Relaxed structures from a DFT study of the etch step (*N)SiF3 + H(g) → *N• + SiHF3(g) (H• breaking the last Si-N back bond, from the Si side; once the site has reacted with 2 HF) on β-Si3N4(0001) with 6.0 F and 6.0 NH per nm²

They can include metastable forms, forms that only their symmetry keeps from distorting, and reference structures, such as a clean host or a free molecule. Many lattices were held, and may come from another functional. Learned potentials proposed many of the starting structures, and made any amorphous part.

A slab (11 F, 30 H, 60 N and 45 Si atoms, net moment 1 μB), relaxed in r2SCAN+rVV10 with the first 60 atoms held:
146
Lattice="13.1581 0 0 -6.5791 11.3953 0 0 0 25" pbc="T T F"
H 10.91 0.98 6
H 6.86 1.36 6
H 1.97 1.46 6
H 4.33 4.77 6
H 0.28 5.16 6
H 8.55 5.26 6
H -2.25 8.57 6
H 6.86 8.96 6
H 1.97 9.06 6
H 4.55 1.87 6.36
H -0.66 2.73 6.36
H 9.27 3 6.36
H -2.03 5.66 6.36
H 5.92 6.52 6.36
H 2.69 6.8 6.36
H 4.55 9.46 6.36
H -0.66 10.32 6.36
H -3.89 10.6 6.36
N 8.77 0 7.2
Si 10.49 0.21 7.2
Si 7.73 1.38 7.2
Si 1.52 2.21 7.2
N -0.2 2.39 7.2
N 4.61 2.43 7.2
N 8.75 2.78 7.2
N 2.19 3.8 7.2
Si 3.91 4.01 7.2
Si 1.15 5.18 7.2
Si 8.1 6.01 7.2
N -1.97 6.22 7.2
N 6.38 6.19 7.2
N 2.17 6.58 7.2
N 8.768 7.6 7.2
Si -2.67 7.81 7.2
Si 7.73 8.98 7.2
Si 1.52 9.8 7.2
N -0.2 9.99 7.2
N 4.61 10.02 7.2
N -4.41 10.38 7.2
N 4.39 0 8.65
N 10.98 1.02 8.65
N 1.97 1.37 8.65
N 6.78 1.41 8.65
Si 5.06 1.59 8.65
Si -1.15 2.42 8.65
Si 9.25 3.59 8.65
N -2.19 3.8 8.65
N 4.41 4.82 8.65
N 0.2 5.2 8.65
N 8.55 5.17 8.65
Si -1.52 5.39 8.65
Si 5.43 6.22 8.65
Si 2.67 7.38 8.65
N 4.39 7.6 8.65
N -2.17 8.62 8.65
N 1.97 8.97 8.65
N 6.78 9 8.65
Si 5.06 9.19 8.65
Si -1.15 10.02 8.65
Si -3.91 11.18 8.65
N 8.77 0.005 10.1
Si 10.486 0.203 10.091
Si 7.738 1.391 10.092
Si 1.501 2.207 10.096
N -0.224 2.395 10.103
N 4.634 2.422 10.107
N 8.757 2.798 10.106
Si 3.913 3.999 10.102
Si 1.161 5.178 10.103
Si 8.092 6.005 10.094
N -1.936 6.219 10.111
N 6.362 6.178 10.103
N 2.173 6.59 10.1
N -4.381 7.589 10.103
Si -2.663 7.799 10.094
Si 7.744 8.975 10.09
Si 1.511 9.814 10.089
N -0.215 9.984 10.104
N 4.624 10.017 10.102
N -4.387 10.37 10.098
N 2.197 3.794 10.152
N 10.949 1.026 11.533
N 2.016 1.338 11.453
N 6.793 1.375 11.538
N 8.579 5.196 11.536
N -2.204 8.627 11.536
N 2.003 9.003 11.527
N 6.801 8.976 11.535
Si 5.075 1.585 11.57
Si -1.168 2.413 11.567
Si 9.25 3.604 11.572
N 4.357 4.838 11.553
N 0.238 5.145 11.566
Si -1.487 5.387 11.579
Si 5.422 6.218 11.567
Si 2.671 7.412 11.553
Si 5.085 9.192 11.565
Si -1.149 9.998 11.575
Si -3.895 11.175 11.565
N -2.188 3.807 11.67
N 4.391 7.605 11.658
N -2.176 11.385 11.687
H 2.123 1.935 12.265
N 4.606 2.503 12.947
N 8.696 2.741 12.945
N 6.456 6.19 12.926
N -1.968 6.301 12.943
N 2.121 6.562 12.925
N -0.131 9.929 12.949
N 4.619 10.098 12.941
Si 10.459 0.225 12.977
Si 7.732 1.35 12.977
N -0.211 2.376 12.991
Si 3.964 4.067 13.032
Si 1.159 5.175 13.023
Si 8.138 6.026 12.975
Si -2.685 7.831 12.981
Si 7.735 8.95 12.982
Si 1.554 9.807 12.979
N -4.461 10.342 12.953
H 0.226 1.473 13.15
N -4.374 7.603 13.134
N 2.19 11.392 13.124
N 2.276 3.922 13.487
H 4.761 2.012 13.821
H -0.778 2.586 13.806
H 9.117 3.039 13.818
H -1.922 5.791 13.817
H 5.999 6.44 13.795
H 2.616 6.804 13.778
H 4.64 9.572 13.808
H -0.599 10.159 13.818
H -3.979 10.594 13.808
F 10.911 1.026 14.281
F 6.771 1.332 14.253
F 4.576 4.89 14.254
F 0.147 5.241 14.252
F 8.62 5.199 14.251
F -2.224 8.671 14.257
F 6.773 8.926 14.255
F 2.066 8.994 14.253
F 2.053 1.362 14.464
Si 2.027 2.907 14.823
F 0.726 3.137 15.669
F 3.248 3.044 15.816
H 2.448 5.944 15.878

A slab (11 F, 30 H, 60 N and 45 Si atoms, net moment 1 μB), relaxed in r2SCAN+rVV10 with the first 60 atoms held:
146
Lattice="13.1581 0 0 -6.5791 11.3953 0 0 0 25" pbc="T T F"
H 10.91 0.98 6
H 6.86 1.36 6
H 1.97 1.46 6
H 4.33 4.77 6
H 0.28 5.16 6
H 8.55 5.26 6
H -2.25 8.57 6
H 6.86 8.96 6
H 1.97 9.06 6
H 4.55 1.87 6.36
H -0.66 2.73 6.36
H 9.27 3 6.36
H -2.03 5.66 6.36
H 5.92 6.52 6.36
H 2.69 6.8 6.36
H 4.55 9.46 6.36
H -0.66 10.32 6.36
H -3.89 10.6 6.36
N 8.77 0 7.2
Si 10.49 0.21 7.2
Si 7.73 1.38 7.2
Si 1.52 2.21 7.2
N -0.2 2.39 7.2
N 4.61 2.43 7.2
N 8.75 2.78 7.2
N 2.19 3.8 7.2
Si 3.91 4.01 7.2
Si 1.15 5.18 7.2
Si 8.1 6.01 7.2
N -1.97 6.22 7.2
N 6.38 6.19 7.2
N 2.17 6.58 7.2
N 8.768 7.6 7.2
Si -2.67 7.81 7.2
Si 7.73 8.98 7.2
Si 1.52 9.8 7.2
N -0.2 9.99 7.2
N 4.61 10.02 7.2
N -4.41 10.38 7.2
N 4.39 0 8.65
N 10.98 1.02 8.65
N 1.97 1.37 8.65
N 6.78 1.41 8.65
Si 5.06 1.59 8.65
Si -1.15 2.42 8.65
Si 9.25 3.59 8.65
N -2.19 3.8 8.65
N 4.41 4.82 8.65
N 0.2 5.2 8.65
N 8.55 5.17 8.65
Si -1.52 5.39 8.65
Si 5.43 6.22 8.65
Si 2.67 7.38 8.65
N 4.39 7.6 8.65
N -2.17 8.62 8.65
N 1.97 8.97 8.65
N 6.78 9 8.65
Si 5.06 9.19 8.65
Si -1.15 10.02 8.65
Si -3.91 11.18 8.65
N 8.775 0.007 10.112
Si 10.494 0.206 10.097
Si 7.737 1.392 10.094
Si 1.503 2.21 10.097
N -0.222 2.4 10.099
N 4.628 2.414 10.1
N 8.754 2.799 10.106
N 2.2 3.797 10.147
Si 3.92 3.998 10.102
Si 1.158 5.177 10.1
Si 8.091 6.01 10.092
N -1.963 6.219 10.098
N 6.365 6.197 10.102
N 2.179 6.587 10.11
N -4.386 7.596 10.106
Si -2.671 7.803 10.091
Si 7.737 8.979 10.093
Si 1.517 9.812 10.092
N -0.21 9.981 10.103
N 4.621 10.013 10.106
N -4.391 10.37 10.097
N 10.971 1.031 11.539
N 2.013 1.332 11.458
N 6.788 1.382 11.539
N 4.409 4.816 11.544
N 0.197 5.169 11.531
N 8.573 5.203 11.538
N -2.2 8.622 11.535
N 2.01 9.001 11.537
N 6.797 8.992 11.544
Si 5.068 1.57 11.558
Si -1.156 2.429 11.569
Si 9.24 3.608 11.573
Si -1.517 5.393 11.562
Si 5.428 6.21 11.571
Si 2.665 7.4 11.573
Si 5.076 9.188 11.575
Si -1.142 9.989 11.572
Si -3.894 11.17 11.562
N -2.199 3.808 11.67
N 4.385 7.595 11.679
N -2.175 11.37 11.68
H 2.183 1.935 12.257
N 4.53 2.455 12.92
N 8.686 2.751 12.948
N 6.453 6.189 12.938
N -1.987 6.297 12.938
N -0.123 9.938 12.948
N 4.608 10.1 12.946
Si 10.47 0.24 12.983
Si 7.723 1.36 12.983
N -0.145 2.479 12.956
Si 3.931 4.031 13.004
Si 1.083 5.145 12.997
Si 8.134 6.034 12.979
N 2.041 6.572 12.957
Si -2.689 7.83 12.978
Si 7.731 8.964 12.991
Si 1.564 9.825 12.98
N -4.456 10.36 12.974
N 8.776 0.014 13.134
N -4.38 7.615 13.137
H 0.393 1.649 13.172
N 2.273 4.012 13.357
H 4.486 1.922 13.782
H -0.601 2.789 13.806
H 9.123 3.038 13.817
H -1.974 5.765 13.8
H 5.987 6.427 13.806
H 2.399 6.919 13.841
H 4.638 9.581 13.816
H -0.589 10.193 13.811
H -3.847 10.484 13.776
F 6.753 1.338 14.248
F 0.089 5.176 14.248
F -2.224 8.682 14.248
F 10.947 1.059 14.264
F 4.537 4.813 14.263
F 8.628 5.211 14.255
F 6.766 8.936 14.262
F 2.073 9.008 14.257
F 3.306 2.29 15.649
F 0.773 2.579 15.751
H 2.298 4.555 16.209
Si 2.138 3.117 16.326
F 2.162 2.714 17.851

A slab (11 F, 30 H, 60 N and 45 Si atoms, net moment 1 μB), relaxed in r2SCAN+rVV10 with the first 60 atoms held:
146
Lattice="13.1581 0 0 -6.5791 11.3953 0 0 0 25" pbc="T T F"
H 10.91 0.98 6
H 6.86 1.36 6
H 1.97 1.46 6
H 4.33 4.77 6
H 0.28 5.16 6
H 8.55 5.26 6
H -2.25 8.57 6
H 6.86 8.96 6
H 1.97 9.06 6
H 4.55 1.87 6.36
H -0.66 2.73 6.36
H 9.27 3 6.36
H -2.03 5.66 6.36
H 5.92 6.52 6.36
H 2.69 6.8 6.36
H 4.55 9.46 6.36
H -0.66 10.32 6.36
H -3.89 10.6 6.36
N 8.77 0 7.2
Si 10.49 0.21 7.2
Si 7.73 1.38 7.2
Si 1.52 2.21 7.2
N -0.2 2.39 7.2
N 4.61 2.43 7.2
N 8.75 2.78 7.2
N 2.19 3.8 7.2
Si 3.91 4.01 7.2
Si 1.15 5.18 7.2
Si 8.1 6.01 7.2
N -1.97 6.22 7.2
N 6.38 6.19 7.2
N 2.17 6.58 7.2
N 8.768 7.6 7.2
Si -2.67 7.81 7.2
Si 7.73 8.98 7.2
Si 1.52 9.8 7.2
N -0.2 9.99 7.2
N 4.61 10.02 7.2
N -4.41 10.38 7.2
N 4.39 0 8.65
N 10.98 1.02 8.65
N 1.97 1.37 8.65
N 6.78 1.41 8.65
Si 5.06 1.59 8.65
Si -1.15 2.42 8.65
Si 9.25 3.59 8.65
N -2.19 3.8 8.65
N 4.41 4.82 8.65
N 0.2 5.2 8.65
N 8.55 5.17 8.65
Si -1.52 5.39 8.65
Si 5.43 6.22 8.65
Si 2.67 7.38 8.65
N 4.39 7.6 8.65
N -2.17 8.62 8.65
N 1.97 8.97 8.65
N 6.78 9 8.65
Si 5.06 9.19 8.65
Si -1.15 10.02 8.65
Si -3.91 11.18 8.65
N 8.77 0.005 10.101
Si 10.486 0.203 10.091
Si 7.738 1.391 10.092
Si 1.501 2.207 10.096
N -0.224 2.396 10.103
N 4.634 2.422 10.107
N 8.757 2.798 10.106
Si 3.913 3.999 10.102
Si 1.161 5.178 10.103
Si 8.092 6.005 10.094
N -1.936 6.219 10.111
N 6.362 6.179 10.104
N 2.174 6.591 10.101
N -4.381 7.589 10.104
Si -2.663 7.799 10.094
Si 7.744 8.976 10.09
Si 1.511 9.814 10.089
N -0.215 9.983 10.104
N 4.623 10.016 10.103
N -4.387 10.37 10.098
N 2.197 3.795 10.151
N 10.949 1.026 11.533
N 2.016 1.338 11.453
N 6.793 1.375 11.538
N 8.578 5.196 11.536
N -2.203 8.626 11.536
N 2.002 9.003 11.528
N 6.801 8.975 11.536
Si 5.075 1.584 11.57
Si -1.168 2.413 11.567
Si 9.25 3.604 11.572
N 4.357 4.838 11.553
N 0.239 5.148 11.567
Si -1.487 5.388 11.579
Si 5.422 6.217 11.567
Si 2.67 7.413 11.554
Si 5.086 9.193 11.567
Si -1.149 9.997 11.574
Si -3.895 11.175 11.565
N -2.188 3.808 11.671
N 4.391 7.605 11.663
N -2.175 11.385 11.685
H 2.124 1.934 12.266
N 4.605 2.501 12.945
N 8.697 2.741 12.945
N 6.457 6.188 12.926
N -1.969 6.3 12.943
N 2.121 6.563 12.927
N -0.133 9.931 12.949
N 4.621 10.101 12.941
Si 10.459 0.227 12.978
Si 7.732 1.351 12.978
N -0.209 2.377 12.99
Si 3.964 4.065 13.031
Si 1.159 5.176 13.025
Si 8.138 6.025 12.975
Si -2.685 7.831 12.982
Si 7.736 8.951 12.983
Si 1.552 9.81 12.979
N -4.461 10.343 12.954
N -4.375 7.603 13.135
N 2.19 11.392 13.126
H 0.228 1.473 13.151
N 2.277 3.925 13.491
H 4.758 2.011 13.821
H -0.772 2.592 13.806
H 9.123 3.036 13.817
H -1.929 5.786 13.816
H 6.001 6.45 13.793
H 2.63 6.803 13.774
H 4.638 9.573 13.808
H -0.601 10.164 13.817
H -3.98 10.598 13.809
F 10.91 1.029 14.281
F 6.77 1.333 14.253
F 4.58 4.883 14.255
F 0.148 5.244 14.255
F 8.622 5.2 14.252
F -2.223 8.671 14.257
F 6.774 8.928 14.257
F 2.06 8.997 14.254
F 2.071 1.364 14.464
Si 2.026 2.908 14.826
H 4.353 7.542 14.792
F 0.717 3.126 15.659
F 3.238 3.06 15.828

A slab (11 F, 30 H, 60 N and 45 Si atoms, net moment 1 μB), relaxed in r2SCAN+rVV10 with the first 60 atoms held:
146
Lattice="13.1581 0 0 -6.5791 11.3953 0 0 0 25" pbc="T T F"
H 10.91 0.98 6
H 6.86 1.36 6
H 1.97 1.46 6
H 4.33 4.77 6
H 0.28 5.16 6
H 8.55 5.26 6
H -2.25 8.57 6
H 6.86 8.96 6
H 1.97 9.06 6
H 4.55 1.87 6.36
H -0.66 2.73 6.36
H 9.27 3 6.36
H -2.03 5.66 6.36
H 5.92 6.52 6.36
H 2.69 6.8 6.36
H 4.55 9.46 6.36
H -0.66 10.32 6.36
H -3.89 10.6 6.36
N 8.77 0 7.2
Si 10.49 0.21 7.2
Si 7.73 1.38 7.2
Si 1.52 2.21 7.2
N -0.2 2.39 7.2
N 4.61 2.43 7.2
N 8.75 2.78 7.2
N 2.19 3.8 7.2
Si 3.91 4.01 7.2
Si 1.15 5.18 7.2
Si 8.1 6.01 7.2
N -1.97 6.22 7.2
N 6.38 6.19 7.2
N 2.17 6.58 7.2
N 8.768 7.6 7.2
Si -2.67 7.81 7.2
Si 7.73 8.98 7.2
Si 1.52 9.8 7.2
N -0.2 9.99 7.2
N 4.61 10.02 7.2
N -4.41 10.38 7.2
N 4.39 0 8.65
N 10.98 1.02 8.65
N 1.97 1.37 8.65
N 6.78 1.41 8.65
Si 5.06 1.59 8.65
Si -1.15 2.42 8.65
Si 9.25 3.59 8.65
N -2.19 3.8 8.65
N 4.41 4.82 8.65
N 0.2 5.2 8.65
N 8.55 5.17 8.65
Si -1.52 5.39 8.65
Si 5.43 6.22 8.65
Si 2.67 7.38 8.65
N 4.39 7.6 8.65
N -2.17 8.62 8.65
N 1.97 8.97 8.65
N 6.78 9 8.65
Si 5.06 9.19 8.65
Si -1.15 10.02 8.65
Si -3.91 11.18 8.65
N 8.77 0.005 10.099
Si 10.486 0.203 10.091
Si 7.738 1.39 10.092
Si 1.501 2.207 10.096
N -0.224 2.395 10.102
N 4.634 2.422 10.107
N 8.757 2.798 10.106
Si 3.913 3.999 10.102
Si 1.161 5.177 10.103
Si 8.091 6.006 10.093
N -1.936 6.219 10.111
N 6.362 6.179 10.104
N 2.173 6.59 10.101
N -4.38 7.589 10.103
Si -2.663 7.799 10.094
Si 7.745 8.976 10.089
Si 1.512 9.814 10.089
N -0.214 9.984 10.104
N 4.624 10.017 10.102
N -4.387 10.37 10.097
N 2.197 3.794 10.15
N 10.949 1.026 11.533
N 2.016 1.338 11.453
N 6.794 1.375 11.538
N 8.58 5.197 11.535
N -2.203 8.628 11.535
N 2.004 9.003 11.527
N 6.801 8.976 11.535
Si 5.075 1.585 11.57
Si -1.168 2.413 11.567
Si 9.25 3.605 11.571
N 4.357 4.838 11.554
N 0.24 5.143 11.568
Si -1.485 5.387 11.579
Si 5.422 6.218 11.568
Si 2.67 7.411 11.554
Si 5.085 9.192 11.566
Si -1.148 9.997 11.574
Si -3.895 11.175 11.565
N -2.188 3.807 11.669
N 4.39 7.605 11.66
N -2.175 11.385 11.685
H 2.122 1.934 12.265
N 4.606 2.503 12.946
N 8.698 2.741 12.944
N 6.458 6.189 12.926
N -1.968 6.301 12.942
N 2.12 6.562 12.928
N -0.13 9.93 12.949
N 4.62 10.099 12.94
Si 10.459 0.225 12.977
Si 7.733 1.35 12.976
N -0.21 2.377 12.99
Si 3.965 4.067 13.033
Si 1.158 5.174 13.026
Si 8.139 6.026 12.974
Si -2.684 7.831 12.98
Si 7.736 8.95 12.981
Si 1.555 9.808 12.979
N -4.46 10.341 12.952
N -4.373 7.603 13.133
N 2.191 11.392 13.124
H 0.224 1.473 13.154
N 2.278 3.922 13.493
H 4.761 2.013 13.821
H -0.771 2.597 13.806
H 9.12 3.038 13.816
H -1.913 5.793 13.817
H 5.999 6.428 13.797
H 2.619 6.807 13.778
H 4.639 9.573 13.807
H -0.598 10.16 13.818
H -3.98 10.596 13.808
F 10.911 1.028 14.28
F 6.772 1.333 14.252
F 4.579 4.889 14.257
F 0.142 5.233 14.252
F 8.623 5.199 14.25
F -2.222 8.67 14.257
F 6.774 8.927 14.255
F 2.067 8.996 14.253
F 2.051 1.356 14.462
Si 2.029 2.901 14.824
F 0.731 3.13 15.672
F 3.256 3.029 15.813
H 2.565 5.956 16.043

A slab (8 F, 29 H, 60 N and 44 Si atoms, net moment 1 μB), relaxed in r2SCAN+rVV10 with the first 60 atoms held:
141
Lattice="13.1581 0 0 -6.5791 11.3953 0 0 0 25" pbc="T T F"
H 10.91 0.98 6
H 6.86 1.36 6
H 1.97 1.46 6
H 4.33 4.77 6
H 0.28 5.16 6
H 8.55 5.26 6
H -2.25 8.57 6
H 6.86 8.96 6
H 1.97 9.06 6
H 4.55 1.87 6.36
H -0.66 2.73 6.36
H 9.27 3 6.36
H -2.03 5.66 6.36
H 5.92 6.52 6.36
H 2.69 6.8 6.36
H 4.55 9.46 6.36
H -0.66 10.32 6.36
H -3.89 10.6 6.36
N 8.77 0 7.2
Si 10.49 0.21 7.2
Si 7.73 1.38 7.2
Si 1.52 2.21 7.2
N -0.2 2.39 7.2
N 4.61 2.43 7.2
N 8.75 2.78 7.2
N 2.19 3.8 7.2
Si 3.91 4.01 7.2
Si 1.15 5.18 7.2
Si 8.1 6.01 7.2
N -1.97 6.22 7.2
N 6.38 6.19 7.2
N 2.17 6.58 7.2
N 8.768 7.6 7.2
Si -2.67 7.81 7.2
Si 7.73 8.98 7.2
Si 1.52 9.8 7.2
N -0.2 9.99 7.2
N 4.61 10.02 7.2
N -4.41 10.38 7.2
N 4.39 0 8.65
N 10.98 1.02 8.65
N 1.97 1.37 8.65
N 6.78 1.41 8.65
Si 5.06 1.59 8.65
Si -1.15 2.42 8.65
Si 9.25 3.59 8.65
N -2.19 3.8 8.65
N 4.41 4.82 8.65
N 0.2 5.2 8.65
N 8.55 5.17 8.65
Si -1.52 5.39 8.65
Si 5.43 6.22 8.65
Si 2.67 7.38 8.65
N 4.39 7.6 8.65
N -2.17 8.62 8.65
N 1.97 8.97 8.65
N 6.78 9 8.65
Si 5.06 9.19 8.65
Si -1.15 10.02 8.65
Si -3.91 11.18 8.65
N 8.775 0.005 10.114
Si 10.494 0.205 10.096
Si 7.737 1.39 10.094
Si 1.505 2.212 10.097
N -0.222 2.397 10.1
N 4.628 2.413 10.102
N 8.753 2.798 10.107
N 2.201 3.797 10.14
Si 3.92 3.999 10.103
Si 1.157 5.176 10.101
Si 8.092 6.011 10.091
N -1.965 6.219 10.098
N 6.367 6.199 10.101
N 2.178 6.586 10.109
N -4.386 7.597 10.108
Si -2.671 7.803 10.09
Si 7.737 8.979 10.093
Si 1.517 9.81 10.093
N -0.21 9.98 10.103
N 4.62 10.012 10.106
N -4.392 10.372 10.099
N 10.97 1.03 11.54
N 2.018 1.338 11.459
N 6.788 1.378 11.539
N 4.419 4.814 11.542
N 0.194 5.169 11.528
N 8.575 5.203 11.537
N -2.201 8.623 11.534
N 2.007 8.996 11.537
N 6.795 8.991 11.544
Si 5.068 1.571 11.561
Si -1.156 2.427 11.571
Si 9.24 3.607 11.573
Si -1.517 5.393 11.561
Si 5.431 6.21 11.569
Si 2.663 7.394 11.574
Si 5.073 9.185 11.573
Si -1.143 9.989 11.572
Si -3.896 11.173 11.563
N 10.959 3.807 11.672
N 4.384 7.592 11.68
N -2.175 11.37 11.684
H 2.198 1.949 12.25
N 4.539 2.457 12.929
N 8.685 2.749 12.948
N 6.457 6.194 12.936
N -1.987 6.299 12.936
N -0.123 9.934 12.948
N 4.607 10.096 12.946
Si 10.469 0.235 12.982
Si 7.725 1.356 12.981
N -0.148 2.473 12.96
Si 3.941 4.038 13.007
Si 1.079 5.136 12.999
Si 8.137 6.035 12.978
N 2.038 6.566 12.957
Si -2.689 7.831 12.977
Si 7.729 8.964 12.99
Si 1.563 9.82 12.981
N -4.462 10.363 12.974
N 8.775 0.009 13.135
N -4.379 7.618 13.139
H 0.398 1.644 13.16
N 2.286 4.025 13.32
H 4.556 1.931 13.795
H -0.62 2.766 13.807
H 9.123 3.037 13.815
H -1.959 5.771 13.801
H 5.987 6.416 13.806
H 2.416 6.89 13.841
H 4.624 9.571 13.813
H -0.589 10.189 13.811
H -3.858 10.491 13.78
F 0.076 5.156 14.239
F -2.225 8.683 14.249
F 10.944 1.051 14.268
F 6.757 1.333 14.251
F 4.561 4.815 14.259
F 8.632 5.212 14.254
F 6.767 8.937 14.264
F 2.073 9.004 14.257
